Simulation summary

[r2SCAN] Ca2Pt3Si in R-3m: product of resistivity and electron mean free path along the least favourable axis = 19.4 ×10⁻¹⁶ Ω m²
[r2SCAN] ScFe2RuC in P4/mmm: CIE 1976 lightness = 75, CIE a* = 4, CIELAB yellow-blue coordinate b* = 6, C* = 7
[r2SCAN] YTaAl in P4/nmm: N(E_F) = 0.49 per eV per atom
[r2SCAN+rVV10] Nb2OTe4Cl10 in P-1: mean Nb Bader volume = 10.4 Å³, mean O Bader volume = 13.9 Å³, mean Te Bader volume = 34.4 Å³, mean Cl Bader volume = 29.2 Å³
[r2SCAN+rVV10] Rb2TlPuSe4 in P2/m: number of electrons in occupied 5f states per Pu atom = 5.1, E_F-referenced center of mass of the occupied Pu 5f partial DOS = -1.45 eV, number of electrons in occupied 4p states per Se atom = 4.7, E_F-referenced center of mass of the occupied Se 4p partial DOS = -2.22 eV
[r2SCAN] Ag3SiS4 in I-42m: ħω_p (intraband, unscreened) = 2.04 eV, smallest principal value of unscreened ħω_p = 1.58 eV, lowest volume plasmon energy E_p = 1.45 eV, above-plasmon transparency window width = 0.06 eV, solar absorptivity of the opaque material = 75 %, luminous transmittance of a 10 nm thick film = 92 %
[r2SCAN] Cs2YHg3F12 in R-3m: luminous transmittance of a 10 nm thick film = 96 %, spectral extent of optical hyperbolicity = 0.38 eV, ⟨ε_2^inter⟩ (800–2500 nm) = 1.2
[r2SCAN] MgMn5Rh6 in Immm: electric field gradient V_zz at Mg = -0.20 ×10²¹ V/m², quadrupole asymmetry parameter for magnesium = 0.03, magnitude of C_Q(Mg) = 0.966 MHz, highest pure quadrupole resonance frequency of magnesium = 0.290 MHz
[r2SCAN] BaAgIn2Ge in Imm2: CIE 1976 lightness = 79, CIE a* = -1, CIELAB yellow-blue coordinate b* = 1, C* = 2
[r2SCAN+rVV10] Sr2BiGaS5 in Cmc21: band-gap shift per unit pressure = -24.0 meV/GPa, computed hydrostatic deformation potential of the gap (dE_g/dlnV) = 1.22 eV, computed direct-gap volume deformation potential a_V = 0.53 eV, hydrostatic bulk modulus = 50.8 GPa
[r2SCAN] Co2RuIr2 in P-3m1: computed E_g = 0.00 eV
[r2SCAN shifted to the HSE06 gap + spin-orbit coupling] CaTeF6 in Fm-3m: photon energy hν at the 10 per micron onset of direct absorption = 5.46 eV, linear absorption coefficient (direct transitions, 589 nm) = 0.00 per μm, η_max of an ideal 0.5 μm thick solar cell (direct transitions only) = 0.0 %
[r2SCAN] Co3Se4 in C2/m: shear modulus of elasticity = 49.9 GPa, Young modulus = 125 GPa, Poisson ratio = 0.25, ρ = 6.93 g/cm3, hydrostatic bulk modulus = 78.2 GPa, universal anisotropic index = 0.67; vs experimental value: Co3Se4 (bornhardtite, Fd-3m): density 6.166 g/cm³ (calculated from X-ray cell)
[r2SCAN] Pt9AgGa2 in P4/mmm: mean Pt Bader volume = 16.5 Å³, mean Ag Bader volume = 13.5 Å³, mean Ga Bader volume = 10.1 Å³
[r2SCAN+U] La2FeGeO6 in P-1: shear modulus of elasticity = 60.2 GPa, Young modulus = 161 GPa, Poisson ratio = 0.34, ρ = 6.89 g/cm3, hydrostatic bulk modulus = 162 GPa, universal anisotropic index = 0.26
[r2SCAN] AgAu4Zn in C2/m: number of electrons in occupied 4d states per Ag atom = 9.9, E_F-referenced center of mass of the occupied Ag 4d partial DOS = -4.82 eV, number of electrons in occupied 5d states per Au atom = 9.8, E_F-referenced center of mass of the occupied Au 5d partial DOS = -4.52 eV, number of electrons in occupied 3d states per Zn atom = 10, E_F-referenced center of mass of the occupied Zn 3d partial DOS = -7.74 eV